First-principles data

RbCrVO3F3 in P21/m by r2SCAN+U => calculated electronic band gap 1.72 eV